Simulation summary

Q: What does SCAN+rVV10 give for a (001)-oriented BaAs2P surface (space group C2/m) (13.5 Å thin film) (remark: doubtful: it includes the strain energy of another functional's geometry)?
A: The surface energy γ is 0.82 J m-2.

Q: What does PBEsol give for Ti_Cd in wurtzite cadmium(II) selenide (space group P63mc) (12.5% Ti substitution) (remark: doubtful: the moment doesn't fit the electron count, so bands are partly filled on this k-mesh)?
A: The M_tot per cell is 1.824 μB and the highest spin magnetic moment among all atomic sites is 1.283 μB.

Q: What does LDA give for Ge_Al in MoCuAl4 (space group I4/mmm) (1 out of 16) (remark: doubtful: it includes the strain energy of another functional's geometry)?
A: The substitution energy is 0.36 eV.

Task: estimate the WC result for the (001) face of dilead trioxide (Pb2O3) (space group Pnma) (8.8 Å thin film).
Answer: ionisation energy 5.01 eV